Calculated properties

## 3C-silicon carbide, P on the C site, charge state +1
PBEsol results
shortest P–Si distance around P (×4): 2.14 Å
force constant k of the P–Si stretch (4 nearest Si atoms): 14.3 eV/Å²

## β-Si3N4 (P63/m), P on N's site, 6h N site, neutral, P relaxed off the site
r2SCAN results
shortest P–Si distance among the neighbors of P and of its initial site: 2.08 Å
k_stretch(P–Si) for the Si closest to P among those adjacent to it or to its initial site: 17.7 eV/Å²
length of each of the 2nd through 3rd shortest P–Si contacts, counting neighbors of P and of its unrelaxed position: 2.10 Å
longitudinal force constant between P and each of the 2nd to 3rd nearest Si atoms neighboring it or its starting site: 16.8 eV/Å²

## zinc-blende Ge0.5Si0.5, P interstitial, ordered host, defect in charge state +1
HSE06 results
remark: from a small supercell, whose images affect the defect strongly
shortest P–Si distance around P (×3): 2.36 Å
shortest P–Ge distance around P (×3): 2.49 Å